First-principles data

When the gas-phase abstraction Si(CH3)3(N(CH3)2) + Cl → Si(CH3)3(N(CH2)(CH3)) + HCl is calculated with ωB97X-D3(BJ), the reacting C-H bond length in reactant 1 is 1.10 Å, the BO_Mayer(C–H) of the reacting bond in reactant 1 is 0.96 and the Hirshfeld charge of the reaction-site C atom in the first reactant is -0.07 e.
When the reactant-side complex on the gas-phase abstraction pathway from Al(C2H5)3 + Br to Al(CH3CH)(C2H5)2 + HBr (total electron spin 1/2) is calculated with ωB97X-D3(BJ), the distance between the C and H atoms whose bond is broken in the reaction is 1.10 Å, the C-H MBO (bond broken on reaction) is 0.92, the d(Br–H) for the bond formed by the reaction is 3.26 Å and the Mayer bond order of the new Br–H bond made by the reaction is 0.00.
When the transition state of the gas-phase abstraction Rh(MeCp)(chd) + Br → Rh(cyclo[C(CH2)CHCHCHCH])(chd) + HBr (doublet path; chd: 1,3-cyclohexadiene) is calculated with ωB97X-D3(BJ), the r(C–H) for the bond being broken is 1.61 Å, the MBO of the breaking C–H bond is 0.28, the r(Br–H) for the bond being formed is 1.54 Å and the BO_Mayer(Br–H) of the forming bond is 0.72.
When the transition state of the gas-phase abstraction Al(C2H5)3 + H → Al(C2H4)(C2H5)2 + H2 (doublet path) is calculated with ωB97X-D3(BJ), the r(C–H) for the bond being broken is 1.30 Å, the MBO of the breaking C–H bond is 0.54, the d(H–H) of the forming bond is 1.12 Å and the H-H Mayer bond order (forming bond) is 0.31.
When the TS of the oxidative addition Ru(CH2CHCHCH2)(CO)2(g) + CH4(g) → RuH(CH2CHCHCH2)(CH3)(CO)2(g) (singlet channel, step 1 out of 2) is calculated with ωB97X-D3(BJ), the distance between the C and H atoms whose bond is broken in the reaction is 1.10 Å, the C-H MBO (bond broken on reaction) is 0.97, the d(Ru–C) for the bond formed by the reaction is 3.64 Å, the Mayer bond order of the new Ru–C bond made by the reaction is 0.03, the d(Ru–H) for the bond formed by the reaction is 2.66 Å and the Mayer bond order of the new Ru–H bond made by the reaction is 0.04.
We ran ωB97X-D3(BJ) on the reactant-side complex on the gas-phase abstraction pathway from Zn(C2H5)2 + Cl to Zn(CH3CH)(C2H5) + HCl (total electron spin 1/2) and found that its distance between the C and H atoms whose bond is broken in the reaction is 1.10 Å, its C-H MBO (bond broken on reaction) is 0.95, its d(Cl–H) for the bond formed by the reaction is 3.19 Å and its Mayer bond order of the new Cl–H bond made by the reaction is 0.00.
When the reactant complex of the gas-phase abstraction Sc(acac)3 + OH → Sc(CH3C(O)CHC(CH2)O)(acac)2 + H2O (doublet; acac: acetylacetonate) is calculated with ωB97X-D3(BJ), the distance between the C and H atoms whose bond is broken in the reaction is 1.10 Å, the C-H MBO (bond broken on reaction) is 0.94, the d(O–H) for the bond formed by the reaction is 2.82 Å and the Mayer bond order of the new O–H bond made by the reaction is 0.00.
When the product complex of the gas-phase abstraction Al(CH3CH(CH3)O)(CH3)2 + NH2 → Al(CH3C(CH3)O)(CH3)2 + NH3 (total electron spin 1/2) is calculated with ωB97X-D3(BJ), the distance between the C and H atoms whose bond is broken in the reaction is 2.47 Å, the C-H MBO (bond broken on reaction) is 0.08, the d(N–H) for the bond formed by the reaction is 1.02 Å and the Mayer bond order of the new N–H bond made by the reaction is 0.93.
When the transition state of the gas-phase abstraction Rh(Me-amd)(CO)2 + NH2 → Rh(CH3NC(CH2)NCH3)(CO)2 + NH3 (doublet path; Me-amd: N,N'-dimethylacetamidinate) is calculated with ωB97X-D3(BJ), the r(C–H) for the bond being broken is 1.30 Å, the MBO of the breaking C–H bond is 0.57, the r(N–H) for the bond being formed is 1.30 Å and the BO_Mayer(N–H) of the forming bond is 0.49.
We ran ωB97X-D3(BJ) on the abstraction Hf(CH3O)4(g) + Cl(g) → Hf(CH3O)3(HCHO)(g) + HCl(g) and found that its reacting C-H bond length in reactant 1 is 1.10 Å, its BO_Mayer(C–H) of the reacting bond in reactant 1 is 0.98, its first reactant's Hirshfeld charge on hafnium is 0.88 e and its Hirshfeld charge of the reaction-site C atom in the first reactant is -0.03 e.
When the reactant complex of the gas-phase abstraction Pt(MeCp)(CH3)3 + O → Pt(MeCp)(CH2)(CH3)2 + OH (triplet) is calculated with ωB97X-D3(BJ), the distance between the C and H atoms whose bond is broken in the reaction is 1.10 Å, the C-H MBO (bond broken on reaction) is 0.94, the d(O–H) for the bond formed by the reaction is 2.41 Å and the Mayer bond order of the new O–H bond made by the reaction is 0.00.
We ran ωB97X-D3(BJ) on the reactant complex of the gas-phase abstraction Ti(CH3CH(CH3)O)4 + CH3 → Ti(CH3CH(CH2)O)(CH3CH(CH3)O)3 + CH4 (total electron spin 1/2) and found that its distance between the C and H atoms whose bond is broken in the reaction is 1.10 Å, its C-H MBO (bond broken on reaction) is 0.96, its d(C–H) for the bond formed by the reaction is 2.85 Å and its Mayer bond order of the new C–H bond made by the reaction is 0.00.
We ran ωB97X-D3(BJ) on the gas-phase abstraction by an O atom from Ru(C4H6)(PhEt) giving Ru(cyclo[C(CHCH3)CHCHCHCHCH])(CH2CHCHCH2) and OH (PhEt: ethylbenzene) and found that its reacting C-H bond length in reactant 1 is 1.10 Å, its BO_Mayer(C–H) of the reacting bond in reactant 1 is 0.94, its first reactant's Hirshfeld charge on ruthenium is 0.32 e and its Hirshfeld charge of the reaction-site C atom in the first reactant is -0.07 e.
When the reactant complex of the gas-phase abstraction Ir(acac)3 + OH → Ir(CH3C(O)CHC(CH2)O)(acac)2 + H2O (doublet; acac: acetylacetonate) is calculated with ωB97X-D3(BJ), the distance between the C and H atoms whose bond is broken in the reaction is 1.10 Å, the C-H MBO (bond broken on reaction) is 0.95, the d(O–H) for the bond formed by the reaction is 2.97 Å and the Mayer bond order of the new O–H bond made by the reaction is 0.00.
When the reactant complex of the gas-phase abstraction Rh(EtCp)(cod) + OH → Rh(cyclo[C(CHCH3)CHCHCHCH])(cod) + H2O (doublet; cod: 1,5-cyclooctadiene) is calculated with ωB97X-D3(BJ), the distance between the C and H atoms whose bond is broken in the reaction is 1.10 Å, the C-H MBO (bond broken on reaction) is 0.92, the d(O–H) for the bond formed by the reaction is 2.63 Å and the Mayer bond order of the new O–H bond made by the reaction is 0.00.
When the gas-phase reaction Ru(cyclo[CHCHCHCHN])(EtCp) + Si(O)(OSiH3)3 → Ru(cyclo[C(CHCH3)CHCHCHCH])(cyclo[CHCHCHCHN]) + Si(OH)(OSiH3)3 (second reactant: a molecular model of a non-bridging oxygen, which is an Si-O radical; surface modeled: silica) is calculated with ωB97X-D3(BJ), the reacting C-H bond length in reactant 1 is 1.10 Å, the BO_Mayer(C–H) of the reacting bond in reactant 1 is 0.94, the first reactant's Hirshfeld charge on ruthenium is 0.31 e and the Hirshfeld charge of the reaction-site C atom in the first reactant is -0.07 e.
We ran ωB97X-D3(BJ) on the reactant complex of the gas-phase abstraction Co(acac)2 + NH2 → Co(CH3C(O)CHC(CH2)O)(acac) + NH3 (quintet; acac: acetylacetonate) and found that its distance between the C and H atoms whose bond is broken in the reaction is 1.10 Å, its C-H MBO (bond broken on reaction) is 0.95, its d(N–H) for the bond formed by the reaction is 4.44 Å and its Mayer bond order of the new N–H bond made by the reaction is 0.00.
When the gas-phase abstraction TS for SiCl(CH3)3 + O → SiCl(CH2)(CH3)2 + OH (on the triplet potential energy surface) is calculated with ωB97X-D3(BJ), the r(C–H) for the bond being broken is 1.30 Å, the MBO of the breaking C–H bond is 0.55, the r(O–H) for the bond being formed is 1.23 Å and the BO_Mayer(O–H) of the forming bond is 0.49.
When the gas-phase abstraction Cu(P(CH3)3)(acac) + NH2 → Cu(CH3C(O)CHC(CH2)O)(P(CH3)3) + NH3 (acac: acetylacetonate) is calculated with ωB97X-D3(BJ), the reacting C-H bond length in reactant 1 is 1.10 Å, the BO_Mayer(C–H) of the reacting bond in reactant 1 is 0.96, the first reactant's Hirshfeld charge on copper is 0.29 e and the Hirshfeld charge of the reaction-site C atom in the first reactant is -0.12 e.
When the transition state of the gas-phase oxidative addition Ru(CH3)Cp(CO) + CH4 → RuH(CH3)2Cp(CO) (singlet channel, step 2 out of 2) is calculated with ωB97X-D3(BJ), the distance between the C and H atoms whose bond is broken in the reaction is 1.61 Å, the C-H MBO (bond broken on reaction) is 0.26, the d(Ru–C) for the bond formed by the reaction is 2.19 Å, the Mayer bond order of the new Ru–C bond made by the reaction is 0.72, the d(Ru–H) for the bond formed by the reaction is 1.57 Å and the Mayer bond order of the new Ru–H bond made by the reaction is 0.65.